Simulation summary

Q: What does DFT (LDA) give for wurtzite AlN with B on 20.8% of the cation sites (stress-free, one quasi-random Al38B10N48 cell, single domain) (remark: not checked against measurements)?
A: The stiffness coefficient C11 is 440 GPa, the stiffness coefficient C12 is 155 GPa, the stiffness coefficient C13 is 126 GPa, the stiffness coefficient C33 is 410 GPa and the stiffness coefficient C44 is 131 GPa.

Q: What does DFT-PBEsol give for polar orthorhombic (Pca21) ZrO2 with Ga on 3.12% of the cation sites and Nb on 3.12% of the cation sites (stress-free, one quasi-random Zr30GaNbO64 cell, single domain, axis 1 the long one and 3 along the polarization as counted from fluorite) (remark: not checked against measurements)?
A: The stiffness coefficient C11 is 340 GPa, the stiffness coefficient C22 is 365 GPa, the stiffness coefficient C33 is 363 GPa, the stiffness coefficient C23 is 122 GPa, the stiffness coefficient C13 is 103 GPa and the stiffness coefficient C12 is 131 GPa.

Task: estimate the hybrid DFT (HSE06) result for wurtzite AlN with Lu on 8.33% of the cation sites (stress-free, one quasi-random Al44Lu4N48 cell, single domain) (remark: not checked against measurements).
Answer: stiffness coefficient C11 366 GPa, stiffness coefficient C12 142 GPa, stiffness coefficient C13 118 GPa, stiffness coefficient C33 326 GPa and stiffness coefficient C44 113 GPa

Task: estimate the DFT (LDA) result for polar orthorhombic (Pca21) Hf0.5Zr0.5O2 with uncompensated vacancies on 3.12% of the O sites ((111) film at 0% biaxial strain, one quasi-random Hf16Zr16O62 cell, single domain, axis 1 the long one and 3 along the polarization as counted from fluorite) (remark: not checked against measurements).
Answer: stiffness coefficient C11 405 GPa, stiffness coefficient C22 387 GPa, stiffness coefficient C33 342 GPa, stiffness coefficient C23 128 GPa, stiffness coefficient C13 128 GPa and stiffness coefficient C12 170 GPa

Q: What does DFT-PBEsol give for polar o-ZrO2 with 3.12% of the cations replaced by Ge (stress-free, one quasi-random Zr31GeO64 cell, single domain, axis 1 the long one and 3 along the polarization as counted from fluorite) (remark: not checked against measurements)?
A: The stiffness coefficient C11 is 338 GPa, the stiffness coefficient C22 is 367 GPa, the stiffness coefficient C33 is 365 GPa, the stiffness coefficient C23 is 126 GPa, the stiffness coefficient C13 is 105 GPa and the stiffness coefficient C12 is 132 GPa.

Q: What does DFT (LDA) give for polar orthorhombic (Pca21) HfO2 with Te on 3.12% of the cation sites (stress-free, one quasi-random Hf31TeO64 cell, single domain, axis 1 the long one and 3 along the polarization as counted from fluorite) (remark: not checked against measurements)?
A: The stiffness coefficient C11 is 422 GPa, the stiffness coefficient C22 is 410 GPa, the stiffness coefficient C33 is 395 GPa, the stiffness coefficient C23 is 139 GPa, the stiffness coefficient C13 is 135 GPa and the stiffness coefficient C12 is 172 GPa.

Q: What does DFT (LDA) give for calcium- and hafnium-codoped wurtzite Al0.75Sc0.25N, with 4.17% and 4.17% of cation sites occupied, respectively (stress-free, one quasi-random Al32Sc12Hf2Ca2N48 cell, single domain) (remark: not checked against measurements)?
A: The stiffness coefficient C11 is 297 GPa, the stiffness coefficient C12 is 155 GPa, the stiffness coefficient C13 is 137 GPa, the stiffness coefficient C33 is 209 GPa and the stiffness coefficient C44 is 95 GPa.

Q: What does DFT (LDA) give for w-Al0.75Sc0.25N:La with La at 8.33% of cation sites ((0001) film at 0% biaxial strain, one quasi-random Al32Sc12La4N48 cell, single domain) (remark: not checked against measurements)?
A: The stiffness coefficient C11 is 266 GPa, the stiffness coefficient C12 is 146 GPa, the stiffness coefficient C13 is 124 GPa, the stiffness coefficient C33 is 221 GPa and the stiffness coefficient C44 is 80 GPa.

Task: estimate the DFT-PBEsol result for wurtzite AlN alloyed with B at 8.33% of cation sites, with B filling contiguous (0001) planes in turn (stress-free, Al44B4N48 cell, single domain) (remark: not checked against measurements).
Answer: stiffness coefficient C11 377 GPa, stiffness coefficient C12 134 GPa, stiffness coefficient C13 112 GPa, stiffness coefficient C33 367 GPa and stiffness coefficient C44 114 GPa

Q: What does DFT-PBEsol give for wurtzite AlN with Ca on 12.5% of the cation sites and Ge on 12.5% of the cation sites (stress-free, one quasi-random Al36Ca6Ge6N48 cell, single domain) (remark: not checked against measurements)?
A: The stiffness coefficient C11 is 303 GPa, the stiffness coefficient C12 is 128 GPa, the stiffness coefficient C13 is 103 GPa, the stiffness coefficient C33 is 289 GPa and the stiffness coefficient C44 is 87 GPa.

Q: What does DFT-PBEsol give for magnesium- and tantalum-codoped wurtzite AlN, with 16.7% and 8.33% of cation sites occupied, respectively ((0001) film at -3% biaxial strain, one quasi-random Al36Mg8Ta4N48 cell, single domain) (remark: not checked against measurements)?
A: The stiffness coefficient C11 is 355 GPa, the stiffness coefficient C12 is 163 GPa, the stiffness coefficient C13 is 116 GPa, the stiffness coefficient C33 is 342 GPa and the stiffness coefficient C44 is 79 GPa.

Task: estimate the DFT-PBEsol result for polar orthorhombic HfO2 (space group 29) with cation-site Ca at 3.12% and compensating O vacancies on 1.56% of the O sublattice ((111) film at -2% biaxial strain, one quasi-random Hf31CaO63 cell, single domain, axis 1 the long one and 3 along the polarization as counted from fluorite) (remark: not checked against measurements).
Answer: stiffness coefficient C11 418 GPa, stiffness coefficient C22 396 GPa, stiffness coefficient C33 385 GPa, stiffness coefficient C23 137 GPa, stiffness coefficient C13 139 GPa and stiffness coefficient C12 174 GPa

Q: What does DFT (LDA) give for magnesium- and tantalum-codoped wurtzite AlN, with 16.7% and 8.33% of cation sites occupied, respectively (stress-free, one quasi-random Al36Mg8Ta4N48 cell, single domain) (remark: not checked against measurements)?
A: The stiffness coefficient C11 is 331 GPa, the stiffness coefficient C12 is 138 GPa, the stiffness coefficient C13 is 118 GPa, the stiffness coefficient C33 is 270 GPa and the stiffness coefficient C44 is 99 GPa.

Q: What does DFT-PBEsol give for polar orthorhombic (Pca21) HfO2 with Si on 6.25% of the cation sites and uncompensated vacancies on 3.12% of the O sites (stress-free, one quasi-random Hf30Si2O62 cell, single domain, axis 1 the long one and 3 along the polarization as counted from fluorite) (remark: not checked against measurements)?
A: The stiffness coefficient C11 is 353 GPa, the stiffness coefficient C22 is 382 GPa, the stiffness coefficient C33 is 361 GPa, the stiffness coefficient C23 is 137 GPa, the stiffness coefficient C13 is 112 GPa and the stiffness coefficient C12 is 149 GPa.

Q: What does DFT (LDA) give for polar orthorhombic Hf0.5Zr0.5O2 (space group 29) with cation-site Ca at 3.12% and compensating O vacancies on 1.56% of the O sublattice ((111) film at -3% biaxial strain, one quasi-random Zr16Hf15CaO63 cell, single domain, axis 1 the long one and 3 along the polarization as counted from fluorite) (remark: not checked against measurements)?
A: The stiffness coefficient C11 is 441 GPa, the stiffness coefficient C22 is 409 GPa, the stiffness coefficient C33 is 376 GPa, the stiffness coefficient C23 is 139 GPa, the stiffness coefficient C13 is 167 GPa and the stiffness coefficient C12 is 201 GPa.

Q: What does DFT (LDA) give for w-Zn0.67Mg0.33O:Ca with Ca at 4.17% of cation sites (stress-free, one quasi-random Zn30Mg16Ca2O48 cell, single domain) (remark: not checked against measurements)?
A: The stiffness coefficient C11 is 207 GPa, the stiffness coefficient C12 is 126 GPa, the stiffness coefficient C13 is 113 GPa, the stiffness coefficient C33 is 186 GPa and the stiffness coefficient C44 is 41 GPa.

Q: What does DFT (LDA) give for polar orthorhombic HfO2 (space group 29) with cation-site Mg at 3.12% and compensating O vacancies on 1.56% of the O sublattice ((111) film at -1% biaxial strain, one quasi-random Hf31MgO63 cell, single domain, axis 1 the long one and 3 along the polarization as counted from fluorite) (remark: not checked against measurements)?
A: The stiffness coefficient C11 is 432 GPa, the stiffness coefficient C22 is 412 GPa, the stiffness coefficient C33 is 401 GPa, the stiffness coefficient C23 is 143 GPa, the stiffness coefficient C13 is 142 GPa and the stiffness coefficient C12 is 178 GPa.

Q: What does DFT (r2SCAN) give for zinc- and hafnium-codoped wurtzite AlN, with 16.7% and 16.7% of cation sites occupied, respectively ((0001) film at 0% biaxial strain, one quasi-random Al32Zn8Hf8N48 cell, single domain) (remark: not checked against measurements)?
A: The stiffness coefficient C11 is 320 GPa, the stiffness coefficient C12 is 140 GPa, the stiffness coefficient C13 is 121 GPa, the stiffness coefficient C33 is 265 GPa and the stiffness coefficient C44 is 96 GPa.

Q: What does DFT-PBEsol give for w-AlN:Sc with Sc at 33.3% of cation sites (stress-free, one quasi-random Al32Sc16N48 cell, single domain)?
A: The stiffness coefficient C11 is 297 GPa, the stiffness coefficient C12 is 149 GPa, the stiffness coefficient C13 is 133 GPa, the stiffness coefficient C33 is 185 GPa and the stiffness coefficient C44 is 97 GPa.

Q: What does DFT (r2SCAN) give for w-AlN:B with B at 2.08% of cation sites (stress-free, one quasi-random Al47BN48 cell, single domain) (remark: not checked against measurements)?
A: The stiffness coefficient C11 is 410 GPa, the stiffness coefficient C12 is 139 GPa, the stiffness coefficient C13 is 106 GPa, the stiffness coefficient C33 is 387 GPa and the stiffness coefficient C44 is 124 GPa.

Q: What does hybrid DFT (HSE06) give for wurtzite AlN with Gd on 16.7% of the cation sites (stress-free, one quasi-random Al40Gd8N48 cell, single domain) (remark: not checked against measurements)?
A: The stiffness coefficient C11 is 312 GPa, the stiffness coefficient C12 is 135 GPa, the stiffness coefficient C13 is 115 GPa, the stiffness coefficient C33 is 297 GPa and the stiffness coefficient C44 is 93 GPa.

Q: What does DFT (LDA) give for polar orthorhombic ZrO2 (space group 29) with cation-site Sr at 3.12% and compensating O vacancies on 1.56% of the O sublattice ((111) film at 0% biaxial strain, one quasi-random Zr31SrO63 cell, single domain, axis 1 the long one and 3 along the polarization as counted from fluorite) (remark: not checked against measurements)?
A: The stiffness coefficient C11 is 382 GPa, the stiffness coefficient C22 is 369 GPa, the stiffness coefficient C33 is 358 GPa, the stiffness coefficient C23 is 125 GPa, the stiffness coefficient C13 is 127 GPa and the stiffness coefficient C12 is 158 GPa.

Task: estimate the r2SCAN+rVV10 result for Pca21-phase ZrO2 doped with 12.5% La and 6.25% Ce (cation-site basis) and containing 3.12% compensating O vacancies (O-site basis) (stress-free, one quasi-random Zr26La4Ce2O62 cell, single domain, axis 1 the long one and 3 along the polarization as counted from fluorite) (remark: not checked against measurements; the polar phase is strongly distorted).
Answer: stiffness coefficient C11 321 GPa, stiffness coefficient C22 365 GPa, stiffness coefficient C33 361 GPa, stiffness coefficient C23 135 GPa, stiffness coefficient C13 113 GPa and stiffness coefficient C12 127 GPa

Task: estimate the hybrid DFT (HSE06) result for lithium- and zirconium-codoped wurtzite GaN, with 4.17% and 8.33% of cation sites occupied, respectively (stress-free, one quasi-random Ga42Zr4Li2N48 cell, single domain) (remark: not checked against measurements).
Answer: stiffness coefficient C11 320 GPa, stiffness coefficient C12 127 GPa, stiffness coefficient C13 103 GPa, stiffness coefficient C33 328 GPa and stiffness coefficient C44 88 GPa